compound & symmetry & system & method & remark & result \\
\hline
(010) SrMn$_2$F$_6$ surface & C2/m & 8.1 Å thick layer & r2SCAN+rVV10 & not the ground state & ionization potential 4.90 eV \\
Ta5V4Mo & Cm & - & r2SCAN & - & computed band gap 0.00 eV \\
Ba$_7$BiSb$_2$O$_2$ & I4/mmm & neutral antimony vacancy (VSb), 24 atoms per supercell & r2SCAN & doubtful & electronic DOS in a window of about ±0.4 eV centered on the Fermi energy 0.557 states/eV per atom \\
(100) Ba$_2$SrAg surface & Pnma & 8.5 Å thick layer & HSE06 & doubtful: it includes the strain energy of another functional's geometry & surface formation energy 0.40 J m-2 \\
Zr3MoZn2 & Cmmm & - & PBEsol & - & compression modulus 127 GPa \\
(10$\bar{1}$1) kagome FeGe surface & - & 4.8 Å thick layer & HSE06 & - & net magnetic moment μ 1.12 μ_B/atom \\
CaTi2O4-type MgAl$_2$O$_4$ & - & rhodium at the aluminum position (RhAl), 1 out of 12 & PBEsol & - & substitution energy 6.21 eV \\
ZrMoO$_5$ & C2/c & - & HSE06 & doubtful: it relaxed to a cell whose proportions differ from the given one's by over 8% & computed widest band gap in the vicinity of the Fermi level 3.639 eV; computed E$_{gap}$ (HOMO-LUMO) 3.639 eV \\
Zr$_2$S$_3$Se & Pmn2$_1$ & - & rVV10 & - & frequency of the lowest Γ-point optical mode (negative values denote imaginary frequencies) 21.29 cm-1 \\
(001) Pd$_6$NiIn$_5$ surface & Immm & 12.9 Å thick layer & r2SCAN+rVV10 & - & surface formation energy 1.11 J m-2 \\
CoPt$_2$Ni & R$\bar{3}$m & - & HSE06 & - & net magnetic moment μ 0.91 μ_B/atom \\
(010) Ir$_7$Rh$_3$ surface & C2/m & 7.6 Å thick layer & LDA & - & work function 5.80 eV \\
BaMnZnSe3 & Cmcm & - & HSE06 & not the ground state & computed widest band gap in the vicinity of the Fermi level 2.040 eV; computed E$_{gap}$ (HOMO-LUMO) 2.040 eV; largest local spin magnetic moment μ$_{spin}$ 4.663 μ_B \\
H$_4$MnPO$_5$F & P$\bar{1}$ & neutral hydrogen vacancy (VH) (site 4 of 4), 24-atom supercell, elemental reference states & r2SCAN+rVV10 & - & ΔE$_f$ 1.42 eV \\
delafossite AgAlO$_2$ & R$\bar{3}$m & phosphorus at the aluminum position (PAl), 1 out of 7 & r2SCAN & - & unit-cell parameter a 2.832 Å; c lattice constant 19.34 Å; average nearest-neighbor distance at the 6-coordinate dopant site 1.737 Å; relative change in mean atomic volume 1.832 % \\
LaAg2Al2 & Cmme & Au substituting for Ag (4-fold site), 1 in 12 & PBEsol & - & electronic DOS in a window of about ±0.4 eV centered on the Fermi energy 0.600 states/eV per atom \\
La3YPtCu3 & Pmm2 & - & MACE-MPA-0 (machine-learned potential) & - & compression modulus 50 GPa \\
Hf$_3$ZrS$_2$Se$_6$ & - & neutral hafnium vacancy (VHf) (site 1 of 3) in a sheet, 36 atoms per supercell & r2SCAN & - & separation of the outermost nuclei along the surface normal 3.606 Å \\
wolframite-type InVO4 & P2/c & Zn substituting for V, 1 in 4 & r2SCAN+D3(BJ)-ATM & - & total spin moment per cell 3 μ_B; largest local spin magnetic moment μ$_{spin}$ 0.791 μ_B \\
(100) Y$_4$AsTe$_3$ surface & I4/mmm & 6.0 Å thick layer & N12 & - & work function 2.99 eV \\
Ba4SnP & P4/mmm & (101) surface, 4.6 Å film & r2SCAN+SOC & - & work function 1.95 eV \\
La$_3$Y$_5$S$_8$ & R$\bar{3}$m & - & r2SCAN & - & unit-cell parameter a 7.963 Å; c lattice constant 19.86 Å \\
La$_2$Lu$_4$IrTe$_2$ & Amm2 & - & MACE-MPA-0 (machine-learned potential) & - & atomic volume 27.8 A^3/atom \\
Hf$_2$FeSi$_2$ & C2/m & neutral hafnium vacancy (VHf) (10-fold site), 30 atoms per supercell & r2SCAN & - & electronic DOS in a window of about ±0.4 eV centered on the Fermi energy 0.552 states/eV per atom \\